* geikielite (magnesium metatitanate) (space group R-3, No. 148): GW (G₀W₀@PBEsol) calculated direct band gap 5.674 eV [expt.: band gap 3.7 eV (298 K)]
* CdZnS2 (space group P3m1), -1% biaxial strain in the (11-20) plane: HSE06@PBE calculated direct band gap 2.449 eV